{"formula": "amorphous InGaZnO4 (cooled at 3 K/ps)", "case": "Ga atom (bonded to 5 O at 1.85 to 2.13 Å), defect-free, quenched sample 5", "xc": "r²SCAN", "remark": "such values missed their lab check; a learned potential made the glass", "C_Q (e²qQ/h) of ⁷¹Ga [MHz]": 25.7, "electric-field-gradient (EFG) asymmetry η": 0.80}